First-principles data

Within HSE03, the (1 0 0) face of Ca2CuFeO3Se (space group P4/nmm, no. 129) (film thickness 9.5 Å) is found to have a maximum site-projected spin moment of 4.041 Bohr magnetons. Within HSE06, a neutral Se vacancy in a sheet of TeSe2 (36-atom cell, Se-rich) (remark: doubtful: it includes the strain energy of another functional's geometry) is found to have a ΔE_f of -0.40 eV.